compound  space group  method  result  measured
VNi2  Cmcm  r2SCAN meta-GGA  crystallographic density Dx 8.31 g/cc; formation energy ΔEcp relative to the most competing phases -5 meV/atom; cohesive energy (E_coh) 4.88 eV per atom; DOS at EF 0.72 per eV per atom  -
GdCuZn2P3  P63/mmc  r2SCAN meta-GGA  crystallographic density Dx 5.57 g/cc; formation energy ΔEcp relative to the most competing phases 118 meV/atom; cohesive energy (E_coh) 3.61 eV per atom; DOS at EF 0.18 per eV per atom  -
V2O5  Pnma  r2SCAN+rVV10  crystallographic density Dx 3.55 g/cc; formation energy ΔEcp relative to the most competing phases 24 meV/atom; cohesive energy (E_coh) 5.92 eV per atom  V2O5 (Pmmn): density = 3.352 g/cm³ (295.8 K), cohesive energy = 5.68 eV per atom (atomization enthalpy at 298 K, from measured heats, thermochemical cycle)
Zr2Fe3Al  P6_3/mmc  r2SCAN meta-GGA  crystallographic density Dx 6.83 g/cc; formation energy ΔEcp relative to the most competing phases -8 meV/atom; cohesive energy (E_coh) 5.14 eV per atom; DOS at EF 0.57 per eV per atom  -